At the PET-OMAD-S (machine-learned potential) level, SrCa<sub>2</sub>CuN (P4/mmm, tetragonal) shows a heat of formation of -0.4 eV atom⁻¹.
According to optB86b-vdW, ScZrCuZn (P4mm, tetragonal) (remark: doubtful: it includes the strain energy of another functional's geometry) has a heat of formation of -0.3 eV atom⁻¹.
At the DFT (LDA) level, Sn<sub>3</sub>S<sub>3</sub>Se<sub>2</sub>Te (P3m1, trigonal) (remark: doubtful: it includes the strain energy of another functional's geometry) shows a heat of formation of -0.3 eV atom⁻¹.
According to AM05, BaCaAg<sub>4</sub>S<sub>4</sub> (C2/m, monoclinic) has a heat of formation of -0.8 eV atom⁻¹.
According to rMS-RPBEl, NbW (Cmmm, orthorhombic) has a heat of formation of -0.1 eV atom⁻¹.
At the DFT (r2SCAN) level, B4NP2As (Pm) shows a heat of formation of -0.2 eV atom⁻¹.
According to optB88-vdW, NiSn (Cmcm, orthorhombic) (remark: doubtful: it includes the strain energy of another functional's geometry) has a heat of formation of -0.1 eV atom⁻¹. In experiments on NiSn (phase not stated), the formation enthalpy is -62.7 kJ/mol, or -0.325 eV/atom (298 K).
At the r2SCAN+D3(BJ)-ATM level, CsKIn<sub>2</sub>Cl<sub>6</sub> (R3, rhombohedral) shows a heat of formation of -1.7 eV atom⁻¹.
According to DFT (r2SCAN), Sr6Te4SSe (C2/m) has a heat of formation of -2.1 eV atom⁻¹.
According to DFT-PBEsol, V<sub>3</sub>C<sub>4</sub> (Immm, orthorhombic) (remark: doubtful: the cell's symmetry or starting geometry may have kept it from a lower structure) has a heat of formation of 0.3 eV atom⁻¹.
According to DFT-PBEsol, Ga<sub>2</sub>Al<sub>2</sub>PAs<sub>3</sub> (Amm2, orthorhombic) has a heat of formation of -0.4 eV atom⁻¹.
At the DFT-PBEsol level, Cu<sub>3</sub>Ag (P-6m2, hexagonal) shows a heat of formation of 0.1 eV atom⁻¹.